| crystal | symmetry | system | method | calculated direct gap E<sub>g</sub>,dir [eV] | measured |
|---|---|---|---|---|---|
| KCaCO<sub>3</sub>F | P-6m2 | under biaxial strain of +2% in the (0001) plane | HSE06@PBE | 6.125 | - |
| 4H-SiC | - | P63mc (form 1) before relaxation | GW (G₀W₀@PBE) | 4.343 | SiC (3C, F-43m): smallest direct gap 5.8 eV (X5v-X1c critical point transition, assigned with band calculation, reflectivity) |
| Hf<sub>2</sub>N<sub>2</sub>O | C2/c | - | HSEsol | 3.181 | - |
| KMgSb | P4/nmm | -1.5% biaxial strain in the (001) plane | HSE06@PBE | 2.065 | - |